At the DFT-PBE level, tetragonal NdCdAsO in P4/nmm shows a ΔE<sub>f</sub> of -1.69 eV atom⁻¹.
According to r2SCAN+rVV10, tetragonal AuInTe<sub>2</sub> in P4<sub>2</sub>/mbc has a bulk elastic modulus of 29 GPa.
At the DFT (r2SCAN) level, hexagonal CaZnPb in P6<sub>3</sub>mc shows a modulus of elasticity in shear of 35 GPa and a tensile modulus of 84 GPa.
At the r2SCAN+U level, triclinic Sr<sub>3</sub>Co<sub>2</sub>WO<sub>9</sub> in P1 shows a largest atomic magnetic moment of 2.86 μ_B, a J<sub>s</sub> of 0.00 T and a min(E<sub>non</sub>-FM) − E<sub>FM</sub> of -1 meV per magnetic atom.